## tetragonal strontium hafnium ruthenium oxide (Sr2HfRuO6) [I4/m], -1% (001) biaxial strain
PBEsol results
total magnetic moment per atom: 0.20 μB per atom

## cubic strontium ruthenium iron oxide (Sr2RuFeO6) [Fm-3m]
AM05 results
total magnetic moment per atom: 0.59 μB per atom